Computed values

- CaIn4Sn in Cmcm: r2SCAN meta-GGA elastic constant (C11) 71.0 GPa, elastic constant (C12) 30.9 GPa, elastic constant (C13) 31.1 GPa, elastic constant (C22) 66.1 GPa, elastic constant (C23) 32.1 GPa, elastic constant (C33) 58.7 GPa
- BaF3 in P21/m: r2SCAN meta-GGA elastic constant (C44) 41.2 GPa, elastic constant (C55) 27.4 GPa, elastic constant (C66) 10.4 GPa, elastic constant (C15) -17.1 GPa, elastic constant (C25) -10.8 GPa, elastic constant (C35) -10.3 GPa
- Sn2Se2S in No. 71: r²SCAN+rVV10 elastic constant (C11) 105 GPa, elastic constant (C12) 10.7 GPa, elastic constant (C13) 18.6 GPa, elastic constant (C22) 103 GPa, elastic constant (C23) 9.4 GPa, elastic constant (C33) 54.0 GPa
- ScPt2Sn2 in No. 11: r2SCAN meta-GGA elastic constant (C11) 141 GPa, elastic constant (C12) 77.3 GPa, elastic constant (C13) 97.9 GPa, elastic constant (C22) 180 GPa, elastic constant (C23) 88.2 GPa, elastic constant (C33) 107 GPa
- La2PtO4 in No. 64: r2SCAN meta-GGA elastic constant (C11) 184 GPa, elastic constant (C12) 84.0 GPa, elastic constant (C13) 84.2 GPa, elastic constant (C22) 273 GPa, elastic constant (C23) 123 GPa, elastic constant (C33) 273 GPa
- C5H10Cl2CuN4 in No. 2: r²SCAN+rVV10 elastic constant (C44) 9.1 GPa, elastic constant (C55) 7.4 GPa, elastic constant (C66) 7.2 GPa, elastic constant (C14) 0.0 GPa, elastic constant (C15) 0.4 GPa, elastic constant (C16) 1.4 GPa
- Na2Cu2Si4O11·2H2O in No. 2: r2SCAN meta-GGA elastic constant (C11) 171 GPa, elastic constant (C12) 38.2 GPa, elastic constant (C13) 50.8 GPa, elastic constant (C22) 156 GPa, elastic constant (C23) 37.5 GPa, elastic constant (C33) 99.3 GPa
- CaMo2O2(PO4)2 in No. 15: r²SCAN+U elastic constant (C44) 57.9 GPa, elastic constant (C55) 72.0 GPa, elastic constant (C66) 108 GPa, elastic constant (C15) -5.9 GPa, elastic constant (C25) -5.3 GPa, elastic constant (C35) 0.7 GPa
- Sr2OsH6 in No. 225: r2SCAN meta-GGA elastic constant (C11) 110 GPa, elastic constant (C12) 26.5 GPa, elastic constant (C44) 30.2 GPa
- Tl2SnTe5 in No. 140: r²SCAN+rVV10 elastic constant (C11) 35.5 GPa, elastic constant (C12) 19.8 GPa, elastic constant (C13) 17.5 GPa, elastic constant (C33) 67.3 GPa, elastic constant (C44) 13.5 GPa, elastic constant (C66) 16.5 GPa
- Mg12PdIn3 in No. 123: r2SCAN meta-GGA elastic constant (C11) 72.0 GPa, elastic constant (C12) 30.6 GPa, elastic constant (C13) 42.2 GPa, elastic constant (C33) 62.4 GPa, elastic constant (C44) 29.8 GPa, elastic constant (C66) 29.1 GPa
- Co8IrS8 in No. 225: r2SCAN meta-GGA elastic constant (C11) 264 GPa, elastic constant (C12) 55.3 GPa, elastic constant (C44) 65.1 GPa
- La2MgPt3Al4 in P-4m2: r2SCAN meta-GGA elastic constant (C11) 135 GPa, elastic constant (C12) 86.0 GPa, elastic constant (C13) 90.5 GPa, elastic constant (C33) 145 GPa, elastic constant (C44) 45.9 GPa, elastic constant (C66) 20.2 GPa
- BaMn3O6 in C2/m: r²SCAN+U elastic constant (C11) 191 GPa, elastic constant (C12) 83.5 GPa, elastic constant (C13) 66.7 GPa, elastic constant (C22) 233 GPa, elastic constant (C23) 94.5 GPa, elastic constant (C33) 319 GPa
- CoNi3Si4 in No. 6: r2SCAN meta-GGA elastic constant (C44) 132 GPa, elastic constant (C55) 151 GPa, elastic constant (C66) 148 GPa, elastic constant (C15) 0.1 GPa, elastic constant (C25) 0.1 GPa, elastic constant (C35) 1.5 GPa
- Ca2Ir2ZnAl3 in No. 8: r2SCAN meta-GGA elastic constant (C46) -0.8 GPa
- MgB7 in Imma: r2SCAN meta-GGA elastic constant (C11) 530 GPa, elastic constant (C12) 37.1 GPa, elastic constant (C13) 89.4 GPa, elastic constant (C22) 413 GPa, elastic constant (C23) 44.8 GPa, elastic constant (C33) 442 GPa
- MnSb2F8 in No. 12: r²SCAN+U+rVV10 elastic constant (C44) 16.2 GPa, elastic constant (C55) 30.6 GPa, elastic constant (C66) 8.3 GPa, elastic constant (C15) -0.5 GPa, elastic constant (C25) 16.7 GPa, elastic constant (C35) 8.8 GPa
- Sr2Mn3Bi2O2 in No. 139: r2SCAN meta-GGA elastic constant (C11) 111 GPa, elastic constant (C12) 50.6 GPa, elastic constant (C13) 28.2 GPa, elastic constant (C33) 79.8 GPa, elastic constant (C44) 35.3 GPa, elastic constant (C66) 50.8 GPa
- CaY3Au2 in No. 26: r2SCAN meta-GGA elastic constant (C11) 93.1 GPa, elastic constant (C12) 49.9 GPa, elastic constant (C13) 43.6 GPa, elastic constant (C22) 98.5 GPa, elastic constant (C23) 49.9 GPa, elastic constant (C33) 73.7 GPa
- Ni(BF4)F in No. 15: r²SCAN+U elastic constant (C11) 117 GPa, elastic constant (C12) 10.5 GPa, elastic constant (C13) 48.8 GPa, elastic constant (C22) 38.3 GPa, elastic constant (C23) 15.4 GPa, elastic constant (C33) 103 GPa
- PuO(AsO4) in No. 15: r2SCAN meta-GGA elastic constant (C46) 3.0 GPa
- Mo2Te3Se in Pm: r²SCAN+rVV10 elastic constant (C11) 158 GPa, elastic constant (C12) 50.3 GPa, elastic constant (C13) 18.6 GPa, elastic constant (C22) 107 GPa, elastic constant (C23) 18.8 GPa, elastic constant (C33) 26.8 GPa
- Mg3HgO4 in No. 31: r2SCAN meta-GGA elastic constant (C11) 170 GPa, elastic constant (C12) 95.1 GPa, elastic constant (C13) 87.5 GPa, elastic constant (C22) 168 GPa, elastic constant (C23) 86.9 GPa, elastic constant (C33) 177 GPa
- Ca5Ag3 in No. 140: r2SCAN meta-GGA elastic constant (C11) 50.3 GPa, elastic constant (C12) 21.9 GPa, elastic constant (C13) 25.9 GPa, elastic constant (C33) 39.9 GPa, elastic constant (C44) 15.8 GPa, elastic constant (C66) 14.5 GPa
- Cs4Ti3S14 in No. 15: r²SCAN+rVV10 elastic constant (C11) 48.2 GPa, elastic constant (C12) 12.0 GPa, elastic constant (C13) 16.3 GPa, elastic constant (C22) 37.6 GPa, elastic constant (C23) 15.6 GPa, elastic constant (C33) 39.4 GPa
- Zr5SnP2 in No. 140: r2SCAN meta-GGA elastic constant (C11) 249 GPa, elastic constant (C12) 68.2 GPa, elastic constant (C13) 82.4 GPa, elastic constant (C33) 210 GPa, elastic constant (C44) 77.9 GPa, elastic constant (C66) 77.9 GPa
- Zr2In3 in P4/m: r2SCAN meta-GGA elastic constant (C11) 156 GPa, elastic constant (C12) 57.9 GPa, elastic constant (C13) 67.8 GPa, elastic constant (C33) 145 GPa, elastic constant (C44) 73.6 GPa, elastic constant (C66) 47.2 GPa
- NbOI2 (niobium oxide diiodide) in No. 5: r²SCAN+rVV10 elastic constant (C44) 19.5 GPa, elastic constant (C55) 18.2 GPa, elastic constant (C66) 11.1 GPa, elastic constant (C15) -3.2 GPa, elastic constant (C25) -0.7 GPa, elastic constant (C35) -13.2 GPa
- Mn5Nb(PO4)6 in No. 1: r²SCAN+U elastic constant (C45) 6.1 GPa, elastic constant (C46) 0.7 GPa, elastic constant (C56) 2.4 GPa
- Na3OsO5 in P3121: r2SCAN meta-GGA elastic constant (C11) 85.1 GPa, elastic constant (C12) 35.6 GPa, elastic constant (C13) 34.1 GPa, elastic constant (C33) 76.2 GPa, elastic constant (C44) 24.9 GPa, elastic constant (C14) 2.8 GPa
- Ba4Rh2AuZn in P-6m2: r²SCAN+rVV10 elastic constant (C11) 53.4 GPa, elastic constant (C12) 37.1 GPa, elastic constant (C13) 6.6 GPa, elastic constant (C33) 25.4 GPa, elastic constant (C44) 1.1 GPa